Simulation summary

An O atom (bonded to 3 In at 2.02 to 2.12 Å) in non-crystalline In-Ga oxide of metal composition In:Ga = 1:2 (no defects, quench #3) was studied in HSE06 on r2SCAN geometries (remark: such values missed their lab check; a learned potential made the glass), where its oxygen-17 quadrupolar coupling C_Q equals 5.99 MHz.

An O atom (bonded to 1 In, 1 Ga and 2 Zn; 2.96 Å from the defect) at interstitial H (charge -1; as H on metal; nearest metals In at 1.8 Å, Ga at 2.2 Å, Zn at 2.6 Å, Zn at 2.7 Å and Ga at 2.9 Å) in amorphous In-Ga-Zn-O (In:Ga:Zn = 5:1:6) was studied in HSE06 on r2SCAN geometries (remark: such values missed their lab check; a learned potential made the glass; usually not the lowest form at this charge), where its oxygen-17 quadrupolar coupling C_Q equals 2.15 MHz.

An O atom (bonded to 3 In and 1 Zn at 2.04 to 2.28 Å) in amorphous In-Ga-Zn-O (In:Ga:Zn = 10:1:1) (no defects, quench #5) was studied in r2SCAN (remark: such values missed their lab check; a learned potential made the glass), where its oxygen-17 quadrupolar coupling C_Q equals 3.45 MHz and its quadrupolar asymmetry parameter ηQ equals 0.26.

Within LAK on r2SCAN geometries, an O atom (bonded to 3 Ga; 3.23 Å from the defect) at an O vacancy with one H 3.0 Å away (charge -1; as H on metal; the missing O was bonded to 3 Ga; the metals nearest to the vacant site are Ga at 1.0 Å, Ga at 1.8 Å, Ga at 2.5 Å, Ga at 3.0 Å and Ga at 3.2 Å) in non-crystalline Ga2O3 (remark: such values missed their lab check; a learned potential made the glass; metals trap two of the electrons; includes a lasting rearrangement of the glass; the sign means little, as η is near 1) is found to have an oxygen-17 quadrupolar coupling C_Q of 4.06 MHz.